Calculated properties

With DFT-HSE06, we obtain for Cs5AuP2 in P63/mmc a computed band gap E_g of 0.81 eV. With DFT-r2SCAN, we obtain for Sc2Ru3Sn in P-3m1 a computed band gap E_g of 0.00 eV. Calculations on K3AgF4 in I4/mmm with DFT-HSE06 yield a computed band gap E_g of 4.38 eV. With DFT-HSE06, we obtain for KCuCl4 in P21/c a computed band gap E_g of 1.93 eV. With DFT-r2SCAN, we obtain for NdNi12B6 in Cmc21 (remark: 4f levels left out) a computed band gap E_g of 0.00 eV. With DFT-r2SCAN, we obtain for KBiMo2O8 in P-3m1 a computed band gap E_g of 3.77 eV. With DFT-HSE06, we obtain for Ba3P3N7 in P2/c a computed band gap E_g of 3.92 eV. With DFT-r2SCAN, we obtain for SrAg2Zn5 in Immm a computed band gap E_g of 0.00 eV. With DFT-HSE06, we obtain for ScInBr4 in C2/m a computed band gap E_g of 2.32 eV. Calculations on ZnSc4Se3 in Cmmm with DFT-HSE06 yield a computed band gap E_g of 0.00 eV. Calculations on S4N2 in P42nm with DFT-HSE06 yield a computed band gap E_g of 2.12 eV. Calculations on Bi2ZnF8 in C2/m with DFT-HSE06 yield a computed band gap E_g of 6.06 eV. Calculations on Cs2KEuF6 in Fm-3m with DFT-HSE06 yield a computed band gap E_g of 5.30 eV. Calculations on C16H14BaO8 in C2/c with r²SCAN+rVV10 yield a computed band gap E_g of 3.20 eV. Calculations on Ca2Ta2O6F in Fd-3m with DFT-HSE06 yield a computed band gap E_g of 0.00 eV. Calculations on SiSb in C2/m with DFT-HSE06 yield a computed band gap E_g of 0.95 eV. Calculations on Cs2PbCu2Br6 in C2/m with r²SCAN+rVV10 yield a computed band gap E_g of 1.72 eV. Calculations on cubic RuO4 with DFT-HSE06 yield a computed band gap E_g of 3.56 eV. Calculations on ScZrMnCo3 in R3m with DFT-r2SCAN yield a computed band gap E_g of 0.00 eV. Calculations on Ta2Mn3Fe in P63/mmc with DFT-r2SCAN yield a computed band gap E_g of 0.00 eV. With GW (G0W0@r²SCAN), we obtain for Bi2GeSe4 in R-3m a computed band gap E_g of 0.86 eV. Calculations on NiFeCr4S8 in F-43m with DFT-HSE06 yield a computed band gap E_g of 0.88 eV. Calculations on C2H12N6O6S2Zn in Fdd2 with DFT-HSE06 yield a computed band gap E_g of 6.32 eV. With DFT-HSE06, we obtain for Li4Ra3As4 in Immm a computed band gap E_g of 0.65 eV.